Calculated properties

BEEF-vdW run on rhombohedral In₃Al₂AsSb₄ in #160 (remark: without LO-TO splitting) finished: highest zone-center phonon frequency = 334 cm⁻¹
PBEsol+DMFT run on orthorhombic HfCoZn in #63 finished: largest lasting moment of a d shell in the paramagnet = 0.079 μB, largest instantaneous moment of a d shell = 1.395 μB, mass enhancement of the quasiparticles = 1.162